* freestanding HfO2 membrane with (011) faces and 8 cation layers, derived from the polar oIII polymorph (Pca2_1), polar axis c, at +3% biaxial strain, with 1 × (OH⁻ added on the positive face and H⁺ added on the negative face) per 39 Å² cell: r2SCAN on r2SCAN+rVV10 geometries (remark: not checked against measurements; rough, as the bare film leaves this phase) reaction energy relative to the bare film per pair of charges added to the surfaces, with uptake of H2O (negative if favorable) -1.187 eV
* scandium trialuminide (space group Pm-3m), isolated [100] nanowire with a diameter of 2.16 nm, made, 88 atoms per repeat, as Al66Sc22, 300 K, current along the wire: PBEsol on rescaled r2SCAN geometries (remark: not checked against measurements; the k-mesh may miscount a channel) G_ball (ΔEF = -0.2 eV) 21.0 G₀, G_ball (ΔEF = -0.1 eV) 17.7 G₀, G_ball (ΔEF = +0.1 eV) 19.0 G₀, G_ball (ΔEF = +0.2 eV) 18.5 G₀
* loss of one F atom from adsorbed CH3F to the surface, forming CH3* and F*, on Al-terminated Al3Ta(110): rev-vdW-DF2 carbon-fluorine distance in the activated complex (bond being broken) 1.84 Å, abs(ν_imag) at the TS, rigid slab 510 cm^-1, transition-state net Bader charge of the adsorbate -0.46 e, change in forward activation energy on including zero-point energy -0.10 eV
* fivefold-coordinated site on the α-AlF3 (01-12) surface, ligand transfer F* + Si(CH3)4 → CH3* + SiF(CH3)3, which hands CH3 to a top Al atom (originally bonded to 5 F), 1.92 nm² cell: rev-vdW-DF2//r2SCAN+rVV10 (remark: r2SCAN+rVV10 missed its lab check on barriers) reaction barrier with respect to the adsorbed reactant 1.18 eV, energy of the transition state relative to the isolated reactants 0.44 eV, reverse activation energy from the adsorbed products 0.84 eV, overall barrier including desorption (largest rise from any state to a later one) 1.88 eV
* bare ruthenium(0001), reaction Hf(NMe2)4 → Hf(NMe2)4* (between the inhibitors; Hf(NMe2)4 = tetrakis(dimethylamido)hafnium) at a full inhibitor layer of 1,2,4-triazole (bound by triazole → C2H3N3*; 3.8 per nm²), less one molecule per cell,, 1.57 nm² cell: optB88-vdW//r2SCAN+rVV10 (remark: not checked against measurements; the inhibitors move aside, over an unknown barrier; the top may be a constrained point on the way into the layer) apparent barrier (transition state vs. separated reactants) -0.83 eV, energy barrier with respect to the adsorbed state 0.32 eV
* gas-phase dissociative ionization e⁻ + Ru(C6H6)(chd) → Ru(chd)⁺ + C6H6 + 2 e⁻, chd: 1,3-cyclohexadiene: r2SCAN-D4//ωB97X-D3(BJ) (remark: not checked against measurements) thermochemical threshold at 0 K 9.17 eV
* gaseous B(SH)3, name: tris(sulfanyl)borane: binary-encounter-Bethe (BEB) theory on Hartree-Fock orbitals with an ωB97M-V threshold (remark: not checked against measurements) Maxwellian electron-impact ionization rate coefficient at Te = 2 eV 4.4e-16 m³/s, Maxwellian electron-impact ionization rate coefficient at Te = 3 eV 3.5e-15 m³/s, Maxwellian electron-impact ionization rate coefficient at Te = 5 eV 2.1e-14 m³/s, Maxwellian electron-impact ionization rate coefficient at Te = 10 eV 1e-13 m³/s
* alpha-Al2O3 (space group R-3c), Cu on Al's site, charge -2, atom: Al with 6 O at 1.86 to 1.96 Å, 3.0 Å from the defect: HSE06 ΔSCF on r2SCAN geometries (remark: such values missed their lab check, which had only other elements) EB(Al 2p) − EB(Al 2p, perfect crystal) -1.28 eV
* gas-phase reaction ZnMe(OPh) → ZnMe + OPh: a collision-limit estimate on r2SCAN-D4//PBE0-D3(BJ) (remark: not checked against measurements) log10 of the upper limit to the high-pressure-limit rate constant (s⁻¹) at 200 °C -14.6, log10 of the upper limit to the high-pressure-limit rate constant (s⁻¹) at 300 °C -8.8, log10 of the upper limit to the high-pressure-limit rate constant (s⁻¹) at 400 °C -4.8
* amorphous In-Ga-Zn oxide (In:Ga:Zn = 4:1:1), O atom (bonded to 3 In and 1 Zn; 3.55 Å from the defect) at interstitial H (charge -1; as a hydroxyl; nearest metals In at 2.6 Å, In at 2.6 Å, Zn at 2.7 Å, In at 2.8 Å and In at 2.8 Å): HSE06 on r2SCAN geometries (remark: such values missed their lab check; a learned potential made the glass; metals trap two of the electrons, and in HSE06 such forms are almost never as stable as charge +1) ¹⁷O quadrupolar coupling constant C_Q -3.13 MHz
* gas-phase ion-pair formation e⁻ + Ga(C5Me5)Me → Ga(C5Me5)⁺ + CH3⁻ + e⁻: ωB97M-V//ωB97X-D3(BJ) (remark: not checked against measurements; a structure keeps a stray imaginary mode) thermochemical threshold at 0 K 7.45 eV
* pair of neutral Y and Zr atoms in vacuum, lowest electronic state found, head-on collision, by centre-of-mass energy: scalar-relativistic ωB97M-V (remark: not checked against measurements) closest-approach distance at 1 eV 1.974 Å, closest-approach distance at 3 eV 1.856 Å, closest-approach distance at 10 eV 1.664 Å, closest-approach distance at 30 eV 1.441 Å, closest-approach distance at 100 eV 1.164 Å, closest-approach distance at 300 eV 0.909 Å
* β-Si3N4(0001) terminated with 6.0 NH2 and 6.0 NH groups per nm², reaction N-BCl2* + N2H4 → N-BCl(NHNH2)* + HCl (co-reactant's ligand exchange; following N-H* + BCl3 → N-BCl2* + HCl; the grafted B is bonded to one NH of the surface), 1.50 nm² cell: rev-vdW-DF2//r2SCAN+rVV10 (remark: not checked against measurements) adsorption energy before reaction (negative if bound) -1.04 eV, reaction energy from separated reactants to separated products -0.28 eV, product-complex energy relative to the separated reactants (products adsorbed, not yet desorbed) -0.65 eV, E_des of the gaseous product 0.37 eV
* gas-phase reaction SnCl(NH2)3 → Sn(NH2)3 + Cl: CCSD(T)//PBE0-D3(BJ) bond dissociation energy at 298 K (as an enthalpy) 379.3 kJ mol⁻¹
* polar orthorhombic (Pca21) Hf0.5Zr0.5O2 with Ga on 6.25% of the cation sites and Ta on 6.25% of the cation sites, stress-free, one quasi-random Hf14Zr14Ga2Ta2O64 cell, single domain, axis 1 the long one and 3 along the polarization as counted from fluorite: DFT-r2SCAN (remark: not checked against measurements) C44 83 GPa, C55 74 GPa, C66 113 GPa
* Si–Si bond scission by OH⁻ in water for the silicon model cluster Si(OH)3–SiH3, 6 further explicit waters, etchant at 1 mol/L, associative path: ωB97M-V/SMD//B3LYP-D4 (remark: this method missed its lab check) electronic energy of the exit-channel complex relative to the separated-reactant asymptote -191.3 kJ mol⁻¹
* hydrogen-occupied oxygen vacancy (one H) in a-In-Ga-Zn-O, metal atomic ratio In:Ga:Zn = 1:2:1, charge 0, with H bonded to Zn at 1.71 Å, In at 1.98 Å, and 2.72 Å from the nearest O: DFT-r2SCAN (remark: a learned potential made the glass) Bader charge of H -0.42 e
* titanium monosilicide (space group Pnma), (110) surface plane, outer planes as cut: Si/Ti/Ti/Si at depths of 0.0/0.4/0.9/1.3 Å, axes: 6.5 × 3.6 × 5.0 Å: rev-vdW-DF2 (remark: not checked against measurements) specific surface energy 2.08 J m-2
* wurtzite AlN with B on 16.7% of the cation sites and Lu on 16.7% of the cation sites, stress-free, one quasi-random Al32B8Lu8N48 cell, single domain: DFT (LDA) (remark: not checked against measurements) piezoelectric coefficient e33 2.21 C/m2, piezoelectric coefficient e31 -0.57 C/m2, piezoelectric coefficient e15 -0.26 C/m2, e31,eff of a substrate-clamped thin film -1.53 C/m2
* the gas-phase dissociative electron attachment e⁻ + Si(O)MeF → Si(O)Me + F⁻: r2SCAN-D4//ωB97X-D3(BJ) (remark: not checked against measurements) thermochemical threshold at 0 K 3.00 eV
* m-ZrO2 (-111) slab in vacuum (P21/c, 5 cation layers), with 4 × (O replaced by 2 F) on each face per 44 Å² cell: one-shot HSE06 on r2SCAN+rVV10 orbitals and geometries (remark: this method missed its lab check; the k-mesh can miss a band edge) ionization energy (IE) from the bulk VBM to the mean vacuum level of the two faces 10.49 eV
* a-GaZnO (Ga:Zn = 5:1), O atom (bonded to 2 Ga and 1 Zn; 2.37 Å from the defect) at an O vacancy holding one H (charge -1; as H on metal; the missing O was bonded to 3 Ga; nearest metals Ga at 1.3 Å, Ga at 2.0 Å, Ga at 2.4 Å, Ga at 3.0 Å and Ga at 3.5 Å): DFT-r2SCAN (remark: such values missed their lab check; a learned potential made the glass; metals trap two of the electrons, and in HSE06 such forms are almost never as stable as charge +1) ¹⁷O quadrupolar coupling constant C_Q 4.57 MHz, electric-field-gradient (EFG) asymmetry η 0.40
* antiparallel bilayer of GaSe-type AlTe on InSe midway between AbbA BaaB and AbbA CbbC stacking, sites lettered from the bottom, anions in capitals, strained to a common lattice: HSE06-D3(BJ) on r2SCAN+rVV10 geometries (remark: not checked against measurements; sensitive to the layer spacing, which this method didn't relax) energy relative to AbbA BaaB stacking 23.08 meV per unit cell
* InAl7N8 (space group Cm), B on Al's site, an ordered alloy, on the 4b site with 4 N neighbours at a mean 1.89 Å: DD-RSH-CAM (remark: a charge may not be stable) maximum stable charge state 4 e
* silicon-terminated MnP-type NiSi(001) surface after adsorption of one carbon atom per cell, cut with its top layer 0.59 Å above the next (Ni) layer, 103 Å² surface cell: LAK + Boltzmann transport (remark: the same calculation in r2SCAN missed its lab check on pure metals; the bare face reconstructs in this cell) non-specularity 1 − p of electron scattering (0 if specular) 0.629, surface-scattering contribution to the resistivity–thickness product per surface, thick-film limit, averaged over current directions 11.29 μΩ cm nm, resistivity increase due to surface scattering times film thickness, per surface, for thick films carrying current along [010] 14.57 μΩ cm nm, resistivity increase due to surface scattering times film thickness, per surface, for thick films carrying current along [100] 8.02 μΩ cm nm, diffuse scattering cross-section per defect, σ_diff 21.6 Å², surface-defect resistivity increase times thickness, referred to the clean surface, per 1 nm⁻² of defects 3.87 μΩ cm nm
* the Σ21 (541)[-111] symmetric tilt grain boundary in CsCl-type RuAl: DFT-r2SCAN (remark: not checked against measurements) work of separation of the interface 3.61 J m-2
* amorphous InGaZnO4 with a low mass density of 5.53 g cm⁻³, Zn atom (bonded to 4 O; 3.40 Å from the defect) at an O vacancy holding one H (charge -1; as H on metal; the missing O was bonded to 2 In, 1 Ga and 1 Zn; nearest metals Zn at 1.6 Å, In at 2.0 Å, In at 2.7 Å, Ga at 3.3 Å and Zn at 3.4 Å): DFT-r2SCAN (remark: such values missed their lab check; a learned potential made the glass; metals trap two of the electrons, and in HSE06 such forms are almost never as stable as charge +1; includes a lasting rearrangement of the glass) ⁶⁷Zn C_Q 10.7 MHz, electric-field-gradient (EFG) asymmetry η 0.76
* CH2C* → CH2* + C* on Al/Rh-terminated RhAl(110): RPBE//rev-vdW-DF2 reaction barrier measured from the adsorbed reactant 2.21 eV
* Ge-H cleavage by H2O(l) in Ge(OH)3-H, 3 further explicit waters, in pure water, an alternative to the lowest path found, direct path with no adduct: DLPNO-CCSD(T)/CBS//B3LYP-D4 plus ωB97M-V/SMD solvation (remark: this method missed its lab check; ωB97M-V's barriers for Ge and SiGe are far above those from measured etch rates) maximum Gibbs energy rise from the reactants or any minimum to a later transition state at 25 °C 161.7 kJ mol⁻¹
* CHOH(ads) → COH(ads) + H(ads) on Si-terminated C54-phase TiSi2(111): rev-vdW-DF2 (remark: not checked against measurements) ΔE_rxn (species adsorbed separately) 0.14 eV
* interstitial Ga in H-free amorphous SiOC at 9% C, charge +1, mean over cells: PBEsol on r2SCAN geometries (remark: not checked against measurements; the glass is a bond-switching model) diffusion barrier for 10 Å of travel starting at the global-minimum site 0.48 eV
* the reaction CHC* → CH* + C* on Ru/Si-terminated CsCl-type RuSi(110): r2SCAN+rVV10//rev-vdW-DF2 (remark: the same calculation in rev-vdW-DF2 missed its lab check; a much lower path may exist) reaction barrier measured from the adsorbed reactant 1.53 eV